## ZrHf3O8 [Amm2], +2% uniaxial strain along [001]
BLYP results
volume: 12.1 Å³/atom